Simulation summary

Formula & Symmetry & Functional & Nearest-neighbour Nb–B distance [Å] & Shortest Si–Si distance [Å] \\
\hline
Nb4SiB & P4/mcc & DFT-r2SCAN & 2.45 & 2.51 \\